DFT results

## gaseous trimethylaluminium (AlMe3), Al atom (bonded to 3 C), molecule in vacuo
r²SCAN ΔSCF on r²SCAN+rVV10 geometries results
remark: its lab check passed, but lacked some of these elements
shift in Al 2p3/2 core ionisation energy relative to aluminum attached to 3 Cl in AlCl₃ gas: -3.30 eV
initial-state contribution to the Al 2p3/2 core-level shift relative to Al bonded to 3 Cl in gas-phase AlCl₃: -3.39 eV
final-state contribution to the Al 2p3/2 core-level shift relative to Al bonded to 3 Cl in gas-phase AlCl₃: 0.09 eV